Computed values

With OFR2, we obtain for In4AlPAs4 (I-4m2) a mean electron effective mass of 0.03 m_e.
Calculations on a Sr-on-Y substitution in CaYIr4 (F-43m) (1 in 4) with PET-OMat-S (machine-learned potential) yield a substitution energy of 1.62 eV.
Calculations on Mg5In (Amm2) with r²SCAN yield a volume of 22.6 Å³/atom.
Calculations on Cr4AgZnTe8 (F-43m) with MS0 yield a calculated band gap of 0.00 eV.
Calculations on InAl8(100) surface (I4/mmm) (8.8 Å film) with HSE yield a density of states within about 0.2 eV of the Fermi level of 0.323 states/eV per atom.
Calculations on a (110)-oriented surface of dipotassium hexafluoronickelate (K2NiF6) (Fm-3m) (11.4 Å film) with r2SCAN+rVV10 yield a surface energy of 0.34 J/m2.
Calculations on neutral N at an interstitial site in Fe9PtPdNi (Amm2) (24-atom cell, from the pure elements) with GGA-PBEsol yield a formation energy of -1.20 eV.
Calculations on Cu3Au-type PdCu3(311) surface (5.5 Å film) with GGA-PBEsol (remark: doubtful) yield a density of states within about 0.2 eV of the Fermi level of 0.336 states/eV per atom.
With r2SCAN+D3(BJ)-ATM+SOC, we obtain for a Hf-on-Ru substitution in CsCl-type TiRu (1 in 16) (remark: doubtful: it includes the strain energy of another functional's geometry) a substitution energy of 3.01 eV.
Calculations on a Na-on-Si substitution in trinickel silicide (Ni3Si) (Pm-3m) (1 in 8) with r2SCAN-L yield a spin polarisation near the Fermi level of -18.18 % and a largest spin moment on one atom of 0.142 μB.
With PET-OMat-S (machine-learned potential), we obtain for MnFe4Al3 (P4/mmm) an elastic constant C44 of 142.6 GPa, a Poisson's ratio (Hill average) of 0.266, a longitudinal speed of sound in a polycrystal of 6.859 km/s, a transverse speed of sound in a polycrystal of 3.871 km/s and an elastic Debye temperature of 566.6 K.
Calculations on a (11-20)-oriented surface of germanium(II) sulfide (GeS) (R3m) (11.3 Å film) with GGA-PBEsol yield a surface energy of 0.30 J/m2.